Simulation summary

GGA-PBEsol gives DyCu2Si2 in I4/mmm, tetragonal (-1% uniaxial deformation along [001]) a near-Fermi-level density of states (DOS, window half-width ≈ 0.2 eV) of 1.624 states/eV per atom, a spin polarisation near the Fermi level of -83.77 %, a largest local spin magnetic moment μ_spin of 4.652 μB, a strain-induced change in total energy of 0.960 meV/atom and a longitudinal stress in uniaxial tension (+) or compression (−) of -1.656 GPa. As measured, unstrained DyCu2Si2 (I4/mmm) has an ordered moment of 8.3 μB (for Dy).
MGGAC gives Zr2InN in P63/mmc (+1% uniaxial strain along [0001]) a near-Fermi-level density of states (DOS, window half-width ≈ 0.2 eV) of 0.398 states/eV per atom.
r²SCAN predicts that ordered Mg0.25Cd0.25Hg0.5Se in R3m, rhombohedral (R3m-ordered, unlike-pair fraction 30%) has an E_rel (reference: R3m ordering, 20% unlike pairs) of 0.407 meV/atom.
MACE-MPA-0 (machine-learned potential) predicts that alpha-diplatinum silicide (remark: doubtful) has a Hill shear modulus of 48.40 GPa, a VRH Young's modulus of 133.9 GPa, an elastic constant C11 of 250.4 GPa, an elastic constant C12 of 162.4 GPa, an elastic constant C44 of 51.58 GPa and a Poisson's ratio (Hill) of 0.384.
mTASK predicts that Cu2CdO4 in I41/a, tetragonal ((001) in-plane biaxial strain of +1.5%) has a calculated electronic band gap of 0.76 eV.
HSE gives La2Y2In2O in I4/mmm, tetragonal (remark: doubtful: the average over energy may be far from the value at the Fermi level itself, and can even change the other way) a near-Fermi-level density of states (DOS, window half-width ≈ 0.2 eV) of 0.310 states/eV per atom.
rev-vdW-DF2 gives LaFCl2 in R3m, rhombohedral (pressurized to 8 GPa) a V/N of 19.8 Å³/atom.
GGA-PBEsol gives HfRhIn5 in P4/mmm, tetragonal a V/N of 21.1 Å³/atom.